{"compound": "Rb3TaSeTe3", "space_group": "R3m", "system": "on the lattice of K3TaSeTe3", "method": "DFT (PBEsol)", "static ε_r": 8}
{"compound": "RbBaSrO6Br", "space_group": "R3m, rhombohedral", "method": "r2SCAN+D3(BJ)", "static ε_r": 10}